Computed values

Ru in P63/mmc, cleavage through a sheet of interstitial H in the (0001) plane, 31.58 H per nm² or 2 per primitive cell of the plane, neutral cell, cut between atomic planes 2.13 Å apart | r2SCAN | change in the relaxed work of separation per H atom (its segregation energy from the crystal to the new surface, negative if it embrittles) -0.97 eV | relative change in the relaxed work of separation (from the pure crystal's) -87.0 %